Computed values

crystal & system & functional & remark & average energy of the spin-majority W d-derived level within the conduction band, referenced to the valence-band maximum [eV] & bottom of the majority-spin W d level in the conduction band, above the valence band edge [eV] & top of the spin-majority W d-derived band in the CB, measured from the VBM [eV] & occupation of the majority-spin W d level in the conduction band [%] & fraction on W of the W d level in the majority-spin conduction band [%] \\
\hline
rutile GeO2 (P42/mnm) with W on 2.08% of the Ge sites (7.5×10²⁰ cm⁻³) & periodic array of neutral dopants, at the undoped r2SCAN lattice, site symmetry mmm, no spin-orbit coupling & LAK on r2SCAN geometries & not checked against measurements; another form is close in energy, and other methods may prefer it & 3.90 & 3.89 & 3.90 & 0.0 & 78 \\